With HSE06 hybrid DFT, we obtain for CuNiSb2 [P-3m1, trigonal] (-2% biaxial strain parallel to (11-20)) a calculated band gap of 0.00 eV.
With MN15-L, we obtain for TaMg2N3 [C2/c, monoclinic] a mean electron effective mass of 0.57 m_e.
Calculations on ScAg2Ge [P4/mmm, tetragonal] with DFT-LDA yield a volume of 17.1 Å³/atom.
With AM05, we obtain for Ni2PdCu3P6 [R-3] a density of states within about 0.4 eV of the Fermi level of 0.368 states/eV per atom.
Calculations on AlZr6C [R-3, rhombohedral] with r2SCAN+D3(BJ) yield a density of states within about 0.2 eV of the Fermi level of 0.929 states/eV per atom.
With r2SCAN meta-GGA, we obtain for RuPSe [P21/c, monoclinic] (external pressure of 6 GPa) a longest distance from Se to its first shell of neighbours of 2.420 Å and a change in volume of -3.328 %.
Calculations on NbTiMo4 [Cmmm] with HSE06 hybrid DFT yield a density of states within about 0.2 eV of the Fermi level of 0.468 states/eV per atom.
With DFT (PBEsol), we obtain for AlTe [Fm-3m, cubic] (remark: without LO-TO splitting) a highest zone-center phonon frequency of 150 cm-1.
With rVV10, we obtain for TiSn2Se4Te2 [C2/m, monoclinic] (external pressure of 6 GPa) a lattice constant a of 12.96 Å, a lattice constant b of 3.716 Å, a lattice constant c of 9.386 Å, a density of 6.384 g/cm³, a mean distance to the nearest neighbour of 2.686 Å and a shortest distance from Te to its first shell of neighbours of 2.932 Å.
With DFT (PBEsol), we obtain for K3MgCdBiO6 [C2] (on the lattice of K3MgCoBiO6) (remark: without LO-TO splitting) a highest zone-center phonon frequency of 541 cm-1.
Calculations on Al2In5P7 [R3m, rhombohedral] with DFT (PBEsol) yield a bulk modulus of 72 GPa.
Calculations on AlGaTe3 [Cmc21] with DD-PBE0 yield a calculated band gap of 1.32 eV.
Calculations on ordered GaP0.5As0.5 [P3m1, trigonal] with HISS (remark: without LO-TO splitting) yield a highest zone-center phonon frequency of 399 cm-1.
With DFT (PBEsol), we obtain for CaHAs [Pnma] (remark: without LO-TO splitting) a highest zone-center phonon frequency of 1884 cm-1.
Calculations on GaSc2Y2N5 [Immm, orthorhombic] with DFT-LDA (remark: doubtful: it includes the strain energy of another functional's geometry) yield a formation energy of -1.69 eV/atom.
Calculations on LuBaO6Br [P312, trigonal] with TASK (remark: doubtful) yield a hole mass (harmonic mean over directions) of 4.848 m_e.